Calculated properties

crystal & symmetry & functional & stiffness matrix element C$_{11}$ [GPa] & stiffness matrix element C$_{12}$ [GPa] & stiffness matrix element C$_{13}$ [GPa] & stiffness matrix element C$_{22}$ [GPa] & stiffness matrix element C$_{23}$ [GPa] & stiffness matrix element C$_{33}$ [GPa] \\
\hline
Ag$_{2}$GeSeS$_{2}$ & Cmc2$_{1}$, #36 & DFT-r2SCAN & 68.4 & 47.0 & 40.9 & 75.5 & 45.1 & 82.9 \\